Computed values

Formula & Symmetry & System & Functional & Remark & Result \\
\hline
rhombohedral BaPdNiAl & R3m & - & DFT-r2SCAN & - & DOS within ~0.2 eV of E$_F$ 0.515 states/eV per atom; ⟨v$_F$⟩ 4.524 10⁵ m/s; directionally averaged bare plasma frequency 4.396 eV; ω$_p$ (basal plane) 5.166 eV; orientation-averaged ρλ product 14.41 10⁻¹⁶ Ω m²; ρλ perpendicular to the c-axis 10.77 10⁻¹⁶ Ω m² \\
tetragonal CaRu$_2$As$_2$ & I4/mmm & - & DFT-r2SCAN & - & DOS within ~0.2 eV of E$_F$ 0.275 states/eV per atom; directionally averaged bare plasma frequency 3.827 eV; ω$_p$ (basal plane) 3.399 eV; free-carrier plasma energy in the c direction 4.564 eV; orientation-averaged ρλ product 20.86 10⁻¹⁶ Ω m²; ρλ perpendicular to the c-axis 25.54 10⁻¹⁶ Ω m² \\
tetragonal La$_3$Ga$_2$ & I4/mmm & -3% isotropic strain within the (001) plane & SCAN+rVV10 & - & DOS within ~0.2 eV of E$_F$ 0.994 states/eV per atom; strain-induced change in total energy 6.718 meV per atom; mean in-plane normal stress in the tension-positive convention -0.977 GPa \\
cubic InAl$_2$Sn & Fm$\bar{3}$m & - & AM05 & doubtful & DOS within ~0.2 eV of E$_F$ 0.446 states/eV per atom; ⟨v$_F$⟩ 12.18 10⁵ m/s \\
W2MoSi & P42/mmc & - & BEEF-vdW & - & DOS within ~0.2 eV of E$_F$ 0.458 states/eV per atom \\
hexagonal SrGaSi & P$\bar{6}$m2 & - & DFT-HSE06 & - & DOS within ~0.2 eV of E$_F$ 0.296 states/eV per atom; ⟨v$_F$⟩ 7.458 10⁵ m/s \\
tetragonal WRu$_5$Al$_4$ & P4/mmm & - & DFT-PBEsol & - & DOS within ~0.2 eV of E$_F$ 0.728 states/eV per atom; G$_H$ 111.8 GPa; Young's modulus (Voigt–Reuss–Hill average) 289.5 GPa; c$_{11}$ 339.0 GPa; c$_{12}$ 167.8 GPa; c$_{13}$ 186.8 GPa \\
rhombohedral Ir$_4$Cu$_3$ & R3 & under 5 GPa & SCAN+rVV10 & - & DOS within ~0.2 eV of E$_F$ 0.876 states/eV per atom \\
tetragonal IrPt$_4$ & I4/m & -1% uniaxial deformation along [110] & DFT-PBEsol & - & DOS within ~0.2 eV of E$_F$ 1.520 states/eV per atom; strain-induced change in total energy 1.263 meV per atom; uniaxial tensile stress (negative in compression) -2.738 GPa \\
tetragonal HfRh$_2$Pt & P4/mmm & - & DFT-HSE06 & - & DOS within ~0.2 eV of E$_F$ 0.425 states/eV per atom; ⟨v$_F$⟩ 6.199 10⁵ m/s; G$_H$ 144.8 GPa; Young's modulus (Voigt–Reuss–Hill average) 364.2 GPa; c$_{11}$ 403.8 GPa; c$_{12}$ 167.4 GPa \\
hexagonal Ba$_2$Zn$_2$SiAl & P$\bar{6}$m2 & in the Ba$_2$Zn$_2$SiSn lattice & PBEsol+D3 & - & DOS within ~0.2 eV of E$_F$ 0.634 states/eV per atom \\
Ti2AlN & P63/mmc & +1.12% shear strain between [0001] and [11-20] & DFT-HSE06 & - & DOS within ~0.2 eV of E$_F$ 0.359 states/eV per atom; strain-induced change in total energy 0.698 meV per atom; shearing stress (τ) 1.560 GPa \\